Calculated properties

We ran r²SCAN on Ca2LaInO (space group P4/mmm) and found that its formation energy is -1.61 eV per atom. When LaY2Mg3Ir3 (space group Amm2) is calculated with r²SCAN, the formation energy is -0.68 eV per atom. We ran r²SCAN on Th3Al2C2 (space group I4/mmm) and found that its formation energy is -0.45 eV per atom. We ran r²SCAN+U+rVV10 on Be2MnBr6 (space group Ibam) and found that its formation energy is -1.13 eV per atom. When La2Rh3PdSn2 (space group P3m1) is calculated with r²SCAN, the formation energy is -0.79 eV per atom. We ran r²SCAN on AgPtO2 (space group P2/m) and found that its formation energy is -0.46 eV per atom. When Sr3Ag9Ga2 (space group Immm) is calculated with r²SCAN, the formation energy is -0.20 eV per atom. We ran r²SCAN+rVV10 on Tl5Ca3Cl12 (space group P-62m) and found that its formation energy is -1.89 eV per atom. We ran r²SCAN on Ti2TaPtN (space group P4/mmm) and found that its formation energy is -1.15 eV per atom. We ran r²SCAN on TlO(OH) (space group Pmn21) and found that its formation energy is -0.89 eV per atom. When CdNpMoO6 (space group P42nm) is calculated with r²SCAN, the formation energy is -2.38 eV per atom. We ran r²SCAN+rVV10 on C12H11BrO2 (space group P21) and found that its formation energy is -0.15 eV per atom.